BaGd2O4 in Pnma, neutral Gd vacancy by DFT (r2SCAN) => change of the net moment by a vacancy 6 μB
(1 3 0) Ca4MgO5 surface in I4 by DFT (r2SCAN) => surface energy 0.78 J/m2